{"formula": "amorphous InGaZnO4 (cooled at 3 K/ps)", "case": "In atom (bonded to 5 O at 2.04 to 2.31 Å), defect-free, quenched sample 7", "xc": "r²SCAN", "remark": "such values missed their lab check, which had only other elements; a learned potential made the glass", "¹¹⁵In NQCC (C_Q) [MHz]": 293, "EFG asymmetry parameter η": 0.51}